crystal, space group, theory, wavenumber of the lowest-lying optical phonon at the Brillouin zone centre (negative if imaginary) [cm-1]
monoclinic WTiSiGe3, "C2, No. 5", PBEsol, 109.2